DFT results

H-terminated Si(100)-(2×1), one H per dimer atom, etch step (*Ge)2(*GeH)SiH + HCl(g) → (*Ge)2SiHCl + *GeH2 (HCl breaking the Si-Ge dimer bond; Ge in place of three of the site's Si neighbours), 1.18 nm² cell | r2SCAN+rVV10 | length of the Si–Cl bond formed in the reaction, in the product geometry: 2.07 Å | length of the Ge–H bond formed in the reaction, in the product geometry: 1.52 Å